Ti₆Ru₆AsP₅ (Imm2) was studied in r²SCAN, where its mean atomic volume equals 13.9 A^3/atom.
Within PBEsol, PbIn₈O₈ (Fm3̄m) is found to have a K0 of 90 GPa.
Within phonons alone in r²SCAN, at 300 K, Sc3B3N (P-3m1) (spin-orbit: if heavy) is found to have a resistivity due to phonon scattering at room temperature, calculated with the r2SCAN functional and any correction for spin-orbit interaction of 25.10 micro-ohm cm and a r2SCAN electron mean free path at room temperature, including any spin-orbit correction of 9.8 nm.
Within r²SCAN, half-Heusler LaPtBi is found to have a D_calc of 10.80 g/cc, a formation energy ΔEcp relative to the most competing phases of -72 meV/atom, an energy of cohesion of 5.13 eV per atom and a density of states at the Fermi level of 0.01 per eV per atom.